DFT results

Calculations on the gas-phase dissociation SiClI → SiI + Cl with B2GP-PLYP-D3(BJ)//ωB97X-D3(BJ) (remark: not checked against measurements) yield a bond dissociation energy at 0 K of 4.24 eV. Calculations on the gas-phase dissociative electron attachment e⁻ + FeCpH → FeCp⁻ + H with B2GP-PLYP-D3(BJ)//ωB97X-D3(BJ) (remark: not checked against measurements) yield a 0 K thermochemical limit for the reaction of 2.39 eV. With HISS, we obtain for an As dopant on an O site in low quartz (silica) (net magnetization 1 μB (q = +2), 0 μB (q = +1), metastable geometry for q = +1) (remark: it has rearranged away from the named sites; a lower state was found; such values missed their lab check) an emission linewidth at 0 K for electron capture by the +2 charge state of 0.61 eV and a luminescence band width at 0 K for capture of a hole by the defect with charge +1 of 0.60 eV. With B2GP-PLYP-D3(BJ)//ωB97X-D3(BJ), we obtain for dissociative ionization of gaseous Ni(C<sub>2</sub>H<sub>4</sub>) by electron impact yielding Ni⁺ + C<sub>2</sub>H<sub>4</sub> + 2 e⁻ (remark: not checked against measurements) a 0 K thermochemical limit for the reaction of 9.63 eV.